Within r²SCAN+rVV10, C<sub>30</sub>H<sub>22</sub> (space group P-1) is found to have a nearest neighbours (C–H) of 1.08 Å and a nearest neighbours (C–C) of 1.39 Å.
Zr<sub>12</sub>Zn<sub>3</sub>Al (space group P4/mmm) was studied in DFT-r2SCAN, where its reflectance (450 nm) equals 54 %, its reflectance (550 nm) equals 58 %, its reflectance (633 nm) equals 60 % and its reflectance (650 nm) equals 60 %.
Within DFT-r2SCAN, BaZn3F9 (space group P6/mmm) is found to have a permittivity at 633 nm (ε1) of 1.0 and a permittivity at 633 nm (ε2) of 0.09.
Within DFT-r2SCAN, Y<sub>6</sub>In<sub>2</sub>BO (space group Fm-3m) (remark: metallic, and in good metals electrons carry most of the heat) is found to have a bulk over shear modulus of 1.31, a longitudinal sound speed of 5.28 km/s, a transverse sound speed of 3.25 km/s, a mean sound speed of 3.59 km/s, a Debye temperature of 372 K and a minimum lattice thermal conductivity of 0.79 W/(m K).